4H-carborundum, complex of a vacancy on the silicon sublattice and carbon on the silicon site ($\mathrm{V_{Si}}$–$\mathrm{C_{Si}}$), Si h site and Si k site, spin polarization 2 μB at q=0, 3 μB at q=-1, metastable atomic arrangement at q=0 by r²SCAN (remark: may be a broken-symmetry spin state; the spin is unsure; such values missed their lab check) -> ΔE$_{rel}$ at q = 0, initial geometry q = -1 0.22 eV, Huang–Rhys factor in charge state 0, starting from the geometry of charge state -1 3.0, effective vibrational quantum ħΩ at charge 0 along the generalized coordinate Q between charge states 0 and -1 56 meV, ΔE$_{rel}$ at q = -1, initial geometry q = 0 0.22 eV, Huang–Rhys factor in charge state -1, starting from the geometry of charge state 0 3.0, effective vibrational quantum ħΩ at charge -1 along the generalized coordinate Q between charge states 0 and -1 56 meV
Ru/Pt(111) (single Ru adatom, 0.25 ML C) by RPBE (remark: not checked against measurements; the added element's arrangement is assumed) -> lowest hopping diffusion barrier 1.108 eV
rhombohedral bismuth triselenide in R$\bar{3}$m, no. 166, gallium on the bismuth site ($\mathrm{Ga_{Bi}}$) by HSE -> r$_{min}$(Ga–Se), charge state q = 0 2.45 Å, off-centre displacement of the Ga atom at charge 0 0.55 Å
cubic gallium(III) arsenide, complex of boron on the gallium site and arsenic on the gallium site ($\mathrm{B_{Ga}}$–$\mathrm{As_{Ga}}$), defect charge of 0 by r²SCAN -> QTAIM charge of a single As atom 1.2 Å away from the defect centre -0.46 e, QTAIM charge of a single As atom 2.1 Å away from the defect centre 0.21 e, QTAIM charge of a single As atom 2.9 Å away from the defect centre -0.54 e, QTAIM charge of a single As atom 3.0 Å away from the defect centre -0.53 e, average Bader charge of 2 As atoms 3.3 Å from the defect center -0.52 e, average Bader charge of 2 Ga atoms 3.3 Å from the defect center 0.66 e
clean molybdenum (110) surface, ordered monolayer of the carboxylic acid C12H22O2 (R-COOH → RCOO* + ½ H2, R = undec-10-enyl), 1-molecule cell, 4.77 molecules/nm² by optB88-vdW on rev-vdW-DF2 geometries (remark: not checked against measurements; noisy by about 0.05 eV) -> substrate work function before coating 4.85 eV
titanium aluminum carbide (Ti$_2$AlC) in P6$_3$/mmc, no. 194, beryllium hopping between interstitial positions by r²SCAN (remark: not checked against measurements) -> barrier to migration parallel to the (001) plane 0.81 eV, upper bound on the migration barrier for three-dimensional diffusion 4.19 eV, transition-state solution energy of Be, highest saddle, vs. elemental bulk Be 1.12 eV
Au_ad on free-standing ML WSi$_2$N$_4$ by r²SCAN+rVV10 (remark: such values missed their lab check) -> transition level ε(0/1+) measured from the VBM -0.36 eV, transition level ε(0/1+) measured down from the CBM 2.60 eV, absolute (+1/0) transition level (vacuum level = 0) -5.57 eV, transition level ε(1-/0) measured from the VBM 0.90 eV, transition level ε(1-/0) measured down from the CBM 1.35 eV, absolute (0/-1) transition level (vacuum level = 0) -4.32 eV
cubic diamond (carbon), substitutional cobalt ($\mathrm{Co_{C}}$), charge -2, spin 3/2, about Td symmetry, nucleus: Co with 4 C at 1.78 Å, part of the defect and with the most spin by DD-PBE0 on HSE06 geometries (remark: not checked against measurements) -> ⁵⁹Co nuclear quadrupole coupling constant 0.00 MHz
the reaction SiH2OCH3* → SiHOCH3* + H* on Si-terminated HfSi(210) (axes b < c < a) by harmonic transition-state theory on r²SCAN+rVV10//rev-vdW-DF2 (remark: the same calculation in rev-vdW-DF2 missed its lab check on barriers) -> decadic logarithm of the forward rate coefficient in s⁻¹ at 200 °C 10.4, decadic logarithm of the forward rate coefficient in s⁻¹ at 300 °C 10.9, decadic logarithm of the forward rate coefficient in s⁻¹ at 400 °C 11.3, log10(k$_{rev}$/s⁻¹) at 300 °C, per site at unit coverages 11.7
dangling bond on a Ga atom back-bonded to two As and one O, near the interface between Al$_2$O$_3$ and GaAs(001) terminated by Ga, 0.8 Å into the GaAs from interface 1, the upper cation-terminated (001) face of GaAs against Al2O3, total charge 0, reaction: among the atoms of Ga-H + H′2, a step that breaks Al-H and H-H and forms Ga-H and H-H by r²SCAN+rVV10 (remark: one path at one site in one model; a more direct path may be much lower; a doubtful saddle; no saddle lies above both ends; not checked against measurements) -> transition-state energy E$_{TS}$ referenced to the isolated neutral passivated dangling bond and H$_2$(g) 1.57 eV
CH$_3$N(CH$_3$)CH$_2$C(CH$_3$)O adsorbed on Al/Cu-terminated η2-CuAl (001) (b < c < a axis convention) by RPBE//rev-vdW-DF2 (remark: the same calculation in rev-vdW-DF2 missed its lab check) -> binding energy to the surface (negative if bound) -1.32 eV, ΔE$_{form}$ (ref. CH$_4$(g), H$_2$O(g), NH$_3$(g), H$_2$(g)) 5.06 eV
acid dissociation [Y(SO$_4$)(H$_2$O)$_7$]⁺ ⇌ [Y(SO$_4$)(OH)(H$_2$O)$_6$] + H⁺ in water, ligand, in any protonation state: sulfate by ωB97M-V/SMD//B3LYP-D4 with 12 explicit outer waters plus a DLPNO-CCSD(T) correction found without them (remark: the same calculation in ωB97M-V/SMD missed its lab check; the method's mean absolute error on like measurements is 1.9 log units) -> −log K$_a$ at 25 °C 6.3